Computed values

Sc4Pt2Ag3 [P-3m1] by r²SCAN -> 3d orbital population per Sc atom (occupied states) 1.8, normalized first moment of the occupied Sc 3d projected density of states about E$_F$ -2.20 eV, 5d orbital population per Pt atom (occupied states) 9.0, normalized first moment of the occupied Pt 5d projected density of states about E$_F$ -3.63 eV, 4d orbital population per Ag atom (occupied states) 9.8, normalized first moment of the occupied Ag 4d projected density of states about E$_F$ -5.25 eV
Rb$_6$ZnTe$_4$ [P6$_3$mc, no. 186] by r2SCAN+rVV10 -> 4p orbital population per Rb atom (occupied states) 6.0, barycentre of the filled part of the Rb 4p band referenced to the valence band edge E$_v$ -11.11 eV, 3d orbital population per Zn atom (occupied states) 10, barycentre of the filled part of the Zn 3d band referenced to the valence band edge E$_v$ -6.04 eV, 5s orbital population per Te atom (occupied states) 1.8, barycentre of the filled part of the Te 5s band referenced to the valence band edge E$_v$ -9.30 eV
Ba$_2$UO$_2$(PO$_4$)$_2$ [P$\bar{1}$, no. 2] by r²SCAN -> 5p orbital population per Ba atom (occupied states) 5.9, barycentre of the filled part of the Ba 5p band referenced to the valence band edge E$_v$ -10.12 eV, 6d orbital population per U atom (occupied states) 1.7, barycentre of the filled part of the U 6d band referenced to the valence band edge E$_v$ -3.51 eV, 5f orbital population per U atom (occupied states) 2.6, barycentre of the filled part of the U 5f band referenced to the valence band edge E$_v$ -1.73 eV
yavapaiite-type BaGe(PO$_4$)$_2$ by r²SCAN -> 5p orbital population per Ba atom (occupied states) 6.0, barycentre of the filled part of the Ba 5p band referenced to the valence band edge E$_v$ -10.08 eV, 4s orbital population per Ge atom (occupied states) 0.6, barycentre of the filled part of the Ge 4s band referenced to the valence band edge E$_v$ -9.65 eV, 4p orbital population per Ge atom (occupied states) 1.0, barycentre of the filled part of the Ge 4p band referenced to the valence band edge E$_v$ -6.60 eV
Y$_5$CoTe$_2$ [Pnma, no. 62] by r2SCAN+rVV10 -> 5p orbital population per Te atom (occupied states) 4.4, normalized first moment of the occupied Te 5p projected density of states about E$_F$ -4.59 eV
Pd$_3$AuB [Pm$\bar{3}$m, no. 221] by r²SCAN -> 4d orbital population per Pd atom (occupied states) 9.2, normalized first moment of the occupied Pd 4d projected density of states about E$_F$ -3.08 eV, 5d orbital population per Au atom (occupied states) 9.8, normalized first moment of the occupied Au 5d projected density of states about E$_F$ -3.37 eV, 2p orbital population per B atom (occupied states) 2.3, normalized first moment of the occupied B 2p projected density of states about E$_F$ -4.93 eV
Ba$_3$CoN$_2$F [P4/mmm, no. 123] by r²SCAN -> 2p orbital population per F atom (occupied states) 5.7, normalized first moment of the occupied F 2p projected density of states about E$_F$ -7.72 eV
RaAgTeF [P4/nmm] by r2SCAN+rVV10 -> 2p orbital population per F atom (occupied states) 5.8, barycentre of the filled part of the F 2p band referenced to the valence band edge E$_v$ -5.23 eV
La$_2$MgBi$_5$ [Cmmm, no. 65] by r2SCAN+rVV10 -> 5d orbital population per La atom (occupied states) 2.2, 4f orbital population per La atom (occupied states) 0.2, normalized first moment of the occupied La 4f projected density of states about E$_F$ -1.17 eV, 6s orbital population per Bi atom (occupied states) 1.8, normalized first moment of the occupied Bi 6s projected density of states about E$_F$ -10.90 eV, 6p orbital population per Bi atom (occupied states) 3.4
Sr$_4$RuNbO$_8$ [Cmmm, no. 65] by r²SCAN -> 4d orbital population per Ru atom (occupied states) 6.2, barycentre of the filled part of the Ru 4d band referenced to the valence band edge E$_v$ -3.13 eV, 4d orbital population per Nb atom (occupied states) 2.7, barycentre of the filled part of the Nb 4d band referenced to the valence band edge E$_v$ -6.14 eV, 2p orbital population per O atom (occupied states) 5.1, barycentre of the filled part of the O 2p band referenced to the valence band edge E$_v$ -4.48 eV
Sc$_3$AgGa [Cmcm, no. 63] by r²SCAN -> 3d orbital population per Sc atom (occupied states) 1.8, normalized first moment of the occupied Sc 3d projected density of states about E$_F$ -1.40 eV, 4d orbital population per Ag atom (occupied states) 9.7, normalized first moment of the occupied Ag 4d projected density of states about E$_F$ -5.33 eV, 4s orbital population per Ga atom (occupied states) 1.3, normalized first moment of the occupied Ga 4s projected density of states about E$_F$ -6.39 eV
RbNa$_6$Hg$_4$ [P$\bar{6}$m2, no. 187] by r²SCAN -> 4p orbital population per Rb atom (occupied states) 6.0, normalized first moment of the occupied Rb 4p projected density of states about E$_F$ -13.00 eV, 5d orbital population per Hg atom (occupied states) 10, normalized first moment of the occupied Hg 5d projected density of states about E$_F$ -7.54 eV